DFT results

tetragonal NiCaGeSi$_2$ (space group I4mm, No. 107)
functional: AM05
DOS within ~0.2 eV of E$_F$: 0.284 states/eV per atom

hexagonal PdCa$_5$ (space group P-62m, No. 189)
functional: r²SCAN
DOS within ~0.2 eV of E$_F$: 0.779 states/eV per atom

tetragonal Hf$_2$CuAs$_3$ (space group P-4m2, No. 115), on the lattice of CuHf2Sb3
functional: WC
DOS within ~0.2 eV of E$_F$: 0.445 states/eV per atom

tetragonal Co$_2$RbP$_2$ (space group I4/mmm, No. 139)
functional: HSE06
DOS within ~0.2 eV of E$_F$: 0.202 states/eV per atom

Sr2CuZn (space group Amm2)
functional: LDA
DOS within ~0.2 eV of E$_F$: 0.616 states/eV per atom
Fermi-surface average of v$_F$: 4.566 10⁵ m/s

tetragonal Cu$_7$Ag (space group P4/mmm, No. 123)
functional: HSE06
DOS within ~0.2 eV of E$_F$: 0.230 states/eV per atom

hexagonal hafnium monosilicide (HfSi) (space group P6$_3$/mmc, No. 194)
functional: r²SCAN
DOS within ~0.2 eV of E$_F$: 0.149 states/eV per atom
energy per atom referenced to the Pnma structure: 648.0 meV per atom

tetragonal Mo$_4$RuNb$_3$ (space group P4/mmm, No. 123)
functional: r²SCAN+rVV10
DOS within ~0.2 eV of E$_F$: 0.901 states/eV per atom

tetragonal CuRuHf$_2$ (space group P4/mmm, No. 123)
functional: LDA
DOS within ~0.2 eV of E$_F$: 0.685 states/eV per atom
Fermi-surface average of v$_F$: 3.595 10⁵ m/s

tetragonal Au$_4$Si (space group I-42m, No. 121)
functional: PBEsol
DOS within ~0.2 eV of E$_F$: 0.127 states/eV per atom

ErCoAg (space group Imma), on the lattice of ErCoZn
functional: PBEsol
DOS within ~0.2 eV of E$_F$: 2.501 states/eV per atom
spin polarization around the Fermi energy: -84.97 %
largest local magnetic moment (spin contribution): 2.454 μ_B

hexagonal VTiGe (space group P-62m, No. 189)
functional: LDA
DOS within ~0.2 eV of E$_F$: 1.291 states/eV per atom
spin polarization around the Fermi energy: 12.53 %
largest local magnetic moment (spin contribution): 0.244 μ_B